Ta in bcc Mo (at the Σ3 (110) twist GB), solute concentration per unit boundary area: 1.19 nm⁻² by r2SCAN meta-GGA (remark: this method missed its lab check; the solute's site lies off the boundary plane) => E_seg at the most stable site (reference: most stable site in bulk Mo, negative = bound) 0.06 eV